First-principles data

compound, symmetry, method, result
U₃Pt₄Ga₂ intermetallic, #12, DFT (r2SCAN), worst-axis ρ0λ 56.6 ×10⁻¹⁶ Ω m²
SrCaNi4Si2, P-6m2, DFT (r2SCAN), worst-axis ρ0λ 73.2 ×10⁻¹⁶ Ω m²
Mg₁₂ZnIn₃ intermetallic, #123, DFT (r2SCAN), worst-axis ρ0λ 12.5 ×10⁻¹⁶ Ω m²
Ti2Bi, I4/mmm, DFT (r2SCAN), worst-axis ρ0λ 126 ×10⁻¹⁶ Ω m²
YMg₇Ni₅ intermetallic, #44, DFT (r2SCAN), worst-axis ρ0λ 24.3 ×10⁻¹⁶ Ω m²
Nd₂Bi intermetallic, #139, r2SCAN+rVV10, worst-axis ρ0λ 42.3 ×10⁻¹⁶ Ω m²; transport spin polarization 32 %
Ti₂Hf₄C₃P₃, #15, DFT (r2SCAN), worst-axis ρ0λ 57.2 ×10⁻¹⁶ Ω m²
Co₂NiPt₃ intermetallic, #65, DFT (r2SCAN), worst-axis ρ0λ 10.5 ×10⁻¹⁶ Ω m²; transport spin polarization 60 %